First-principles data

Compound	Space group	System	Method	Remark	Result
orthorhombic Sc₃ZnO	Cmcm	-	DFT-HSE06	-	volume 16.8 Å³/atom
tetragonal Zn₂InSb₂	I4/mmm	biaxially strained by -1.2% in the (110) plane	LDA (VWN)	-	density of states within about 0.2 eV of the Fermi level 0.343 states/eV per atom
trigonal Cd₆TeS₅	P31m	-	DFT-PBEsol	-	hole mass (harmonic mean over directions) 0.283 m_e; shear modulus (Hill average) 16.43 GPa; Young's modulus (Hill average) 44.99 GPa; elastic constant C11 79.92 GPa; elastic constant C12 48.49 GPa
hexagonal Fe₂Mo	P6₃/mmc	-	DFT (LDA)	-	spin polarisation near the Fermi level 8.62 %; largest spin moment on one atom 0.905 μB
monoclinic Pb₃ZrTi₂O₉	Pm	uniaxial strain ε = +2.4% along [001]	PET-MAD-S 1.6 (machine-learned potential)	-	energy relative to the unstrained cell 2.959 meV/atom; uniaxial stress, positive in tension 2.623 GPa
triclinic C₁₆H₈F₆O₆S₂	P1̄	-	RS-DDH	-	theoretical band gap 4.36 eV
tetragonal RbMgAuTe₂	I4̄m2	-	PBEsol+D3(BJ)	doubtful: the cell is unstable against strain in DFT	bulk modulus 36 GPa
Pt7Cu	Fm-3m	+3% biaxial strain in the (001) plane	DFT-HSE06	-	density of states within about 0.2 eV of the Fermi level 0.678 states/eV per atom
trigonal Ge₂Ga₂Se₅	P3̄m1	-	r²SCAN+rVV10	-	density of states within about 0.2 eV of the Fermi level 0.152 states/eV per atom
triclinic C₁₈H₁₂N₂S₂	P1̄	under 2 GPa pressure	r²SCAN+D3(BJ)	-	theoretical smallest direct gap 0.713 eV
tetragonal YSc₂SnC	P4/mmm	-	MACE-MPA-0 (machine-learned potential)	-	lowest optical phonon at the zone centre (negative if imaginary) 82.47 cm⁻¹
AgSeO2F	P21/m	-	DFT-r2SCAN	-	formation energy -0.91 eV/atom